DFT results

[r2SCAN+rVV10] TiN(111) with a complete O monolayer at the would-be N positions and 1/3 ML of H bound to O, Si atom (in Cl5Si2; bonded to 3 Cl and Si) of the adsorbed product of the step O-H* + Si2Cl6 → O-Si(SiCl3)Cl2* + HCl (SiCl3 = trichlorosilyl), surface concentration Γ = 1.08 nm⁻² (remark: an idealized termination; the product may have lower forms): bond length d(Si-Cl) = 2.05 Å, bond length d(Si-Si) = 2.36 Å, vertical distance above the highest heavy atom of the adsorbate-free surface = 3.0 Å